First-principles data

reaction Rh(cod)(Cp)* + O* → Rh(Cp)* + cyclo[CH(O)CH2CH2CHCHCH2CH2CH]* on Rh(111) precovered with 5.1 O per nm², 1.57 nm² cell, cod: 1,5-cyclooctadiene by rev-vdW-DF2 (remark: this method missed its lab check on clean surfaces' barriers; the barrier may be too high, as the path starts above the reactants' lowest state; the clean surface's value is doubtful; only an estimate, as no saddle converged; the clean surface's cell may differ in width) -> energy of the transition state less that on the clean surface, both relative to the gas 2.54 eV
Si vacancy near the interface of pseudomorphic Ge on Si(001), Δz = 0.7 Å into Si from interface 1, bonded to 2 Ge, 2 Si by HISS (remark: one site in one model; one charge is only metastable; a nearby site is lower; a lower state of another sort isn't counted; the same calculation in HSE06 missed its lab check) -> transition level above valence band of Ge (0/-1) -0.05 eV